Compound, Case, Method, Remark, Result
the reaction C2H2* → CHC* + H* on Ir(211), -, r2SCAN+rVV10//rev-vdW-DF2, the same calculation in rev-vdW-DF2 missed its lab check, "forward barrier E_a,fwd, referenced to the adsorbed reactant 0.50 eV; E_TS − E(gas-phase reactant) -3.32 eV"
NH3* dissociation to NH2* + H* on NH/Mo(110) with 12.5 NH species/nm², 1.12 nm² surface supercell, optB88-vdW//rev-vdW-DF2, the same calculation in rev-vdW-DF2 missed its lab check on clean surfaces' barriers, "forward barrier E_a,fwd, referenced to the adsorbed reactant 1.08 eV; E_TS − E(separately adsorbed products) 1.49 eV; E_TS − E(gas-phase reactant) 0.51 eV; E_TS(covered) − E_TS(clean), both relative to the gas phase 0.81 eV"
decomposition of SiH3Cl* into SiH2Cl* and H* over the Mo/Si-terminated (110) facet of MoSi2 in its tetragonal phase, -, optB88-vdW//rev-vdW-DF2, the same calculation in rev-vdW-DF2 missed its lab check; it probably has a faster way to split, "forward barrier E_a,fwd, referenced to the adsorbed reactant 0.23 eV; E_TS − E(gas-phase reactant) -1.29 eV"
the reaction Zn(C2H5)2Cl* → Zn(C2H5)2* + Cl* on Ru(0001), -, RPBE//rev-vdW-DF2, a reactant or product has no intact minimum; further bonds break past the saddle, "forward barrier E_a,fwd, referenced to the adsorbed reactant 0.10 eV"
CH3CH2OH(a) → CH2CH2OH(a) + H(a) on the Cu(111) facet, -, rev-vdW-DF2, this method missed its lab check, "forward barrier E_a,fwd, referenced to the adsorbed reactant 1.45 eV; E_TS − E(gas-phase reactant) 0.96 eV"
the reaction CH3CH2CH3* → CH3CH2CH2* + H* on Si-terminated TiSi(210) (axes b < c < a), -, optB88-vdW//rev-vdW-DF2, the same calculation in rev-vdW-DF2 missed its lab check, "forward barrier E_a,fwd, referenced to the adsorbed reactant 1.14 eV; E_TS − E(gas-phase reactant) 0.65 eV"
reaction Ru(C6H6)* → Ru(cyclo[CCHCHCHCHCH])* + H* on Al-terminated RuAl(100), -, optB88-vdW//rev-vdW-DF2, the same calculation in rev-vdW-DF2 missed its lab check, "forward barrier E_a,fwd, referenced to the adsorbed reactant 2.23 eV"
CH3N(CH2)CH2CH(CH3)O(a) → CH3N(CH)CH2CH(CH3)O(a) + H(a) on the Ni(111) facet, -, RPBE//rev-vdW-DF2, -, "forward barrier E_a,fwd, referenced to the adsorbed reactant 0.72 eV"
Al(CH3CH(CH2)CH3)2Br* → Al(CH3CH(CH2)CH3)Br* + CH3CH(CH2)CH3* on the Al/Sc-terminated Al3Sc(111) surface, -, rev-vdW-DF2, this method missed its lab check, "forward barrier E_a,fwd, referenced to the adsorbed reactant 0.61 eV; E_TS − E(gas-phase reactant) -1.33 eV"
the reaction COH* → OH* + C* on Si/Ti-terminated C54-TiSi2(131) (axes a < b < c), -, rev-vdW-DF2, this method missed its lab check; the surface itself rearranges, "forward barrier E_a,fwd, referenced to the adsorbed reactant 0.32 eV"
the reaction H2* → 2 H* on Al-terminated θ-CuAl2(001) precovered with 15.7 Al per nm², 1.46 nm² cell, RPBE//rev-vdW-DF2, "a stray imaginary mode, so a lower structure may lie near; the surface itself rearranges", "forward barrier E_a,fwd, referenced to the adsorbed reactant 0.82 eV"
decomposition of chemisorbed or physisorbed SiCl3 to surface-bound SiCl2 and Cl on Co/Si-terminated CoSi2(110), -, RPBE//rev-vdW-DF2, -, "forward barrier E_a,fwd, referenced to the adsorbed reactant 0.17 eV"
fluorine abstraction from adsorbed Al(N(CH3)2)3F by the aluminum-terminated (110) face of gamma-TiAl to leave Al(N(CH3)2)3 and F on the surface, -, rev-vdW-DF2, this method missed its lab check, "forward barrier E_a,fwd, referenced to the adsorbed reactant 0.68 eV"
"reaction CH3O(a) → HCHO(a) + H(a) on IrSi(011), Si termination, b < a < c axis convention", -, rev-vdW-DF2, this method missed its lab check, "forward barrier E_a,fwd, referenced to the adsorbed reactant 1.25 eV"
SiCl2N(CH3)2(a) → SiClN(CH3)2(a) + Cl(a) on the (110) face of CsCl-prototype RuSi terminated by both Ru and Si, -, optB88-vdW//rev-vdW-DF2, the same calculation in rev-vdW-DF2 missed its lab check, "forward barrier E_a,fwd, referenced to the adsorbed reactant 0.56 eV"
reaction Rh(C2H4)2(acac)* → Rh(C2H4)(acac)* + C2H4* on Rh(211), acac: acetylacetonate, r2SCAN+rVV10//rev-vdW-DF2, the same calculation in rev-vdW-DF2 missed its lab check; DFT didn't follow the whole path; the slab's lower magnetic state isn't used, "forward barrier E_a,fwd, referenced to the adsorbed reactant 0.37 eV; E_TS − E(gas-phase reactant) -3.01 eV"
elementary step CH2CHCH* → CHCHCH* + H* on the Ni-terminated (100) surface of δ-Ni2Si (axes b < a < c), -, rev-vdW-DF2, this method missed its lab check, "forward barrier E_a,fwd, referenced to the adsorbed reactant 0.55 eV"
"loss of one Cl atom from adsorbed SiCl2 to the surface, forming SiCl* and Cl*, on Si-terminated NbSi2(10-12)", -, r2SCAN+rVV10//rev-vdW-DF2, the same calculation in rev-vdW-DF2 missed its lab check, "forward barrier E_a,fwd, referenced to the adsorbed reactant 0.30 eV; E_TS − E(gas-phase reactant) -2.04 eV"
SiIOC(CH3)(CHC(CH3)(O))* → acac* + SiI* on Ni/Si-terminated NiSi(111), acac: acetylacetonate, r2SCAN+rVV10//rev-vdW-DF2, "the same calculation in rev-vdW-DF2 missed its lab check; the barrier may be too low, as DFT didn't follow the whole path", "forward barrier E_a,fwd, referenced to the adsorbed reactant 0.62 eV"
Ta(NH)Cl4* dissociation to TaNCl4* + H* over ε-TaN(10-11) with N termination, -, RPBE//rev-vdW-DF2, "a bond is so stretched that an adsorbate may be little more than its pieces; the barrier may be far too high, as the path may not begin at the reactant's lowest pose", "forward barrier E_a,fwd, referenced to the adsorbed reactant 1.91 eV"
reaction Rh(Me-amd)(CO)* → Rh(CO)* + Me-amd* on Al/Rh-terminated RhAl(110), "Me-amd: N,N'-dimethylacetamidinate", optB88-vdW//rev-vdW-DF2, the same calculation in rev-vdW-DF2 missed its lab check; the top lies below the separated reactants or products, "forward barrier E_a,fwd, referenced to the adsorbed reactant 0.23 eV"
loss of one H from SiH3OC(CH3)(CHC(CH3)(O))* to form SiH2OC(CH3)(CHC(CH3)(O))* and H* on mixed Co/Si-terminated CoSi(100), -, RPBE//rev-vdW-DF2, "a lower, chelated state may have been missed; it probably has a faster way to split", "forward barrier E_a,fwd, referenced to the adsorbed reactant 0.12 eV"
dissociation of adsorbed NH into adsorbed H and N on Si-terminated tetragonal WSi2(112), -, optB88-vdW//rev-vdW-DF2, the same calculation in rev-vdW-DF2 missed its lab check; the surface itself rearranges, "forward barrier E_a,fwd, referenced to the adsorbed reactant 1.31 eV"
reaction Mo((CH3)3CN)2(NH3)* → Mo((CH3)3CN)(NH3)* + (CH3)3CN* on Mo/N-terminated β-Mo2N(001), -, rev-vdW-DF2, this method missed its lab check; the program warned about an electronic state, "forward barrier E_a,fwd, referenced to the adsorbed reactant 1.37 eV"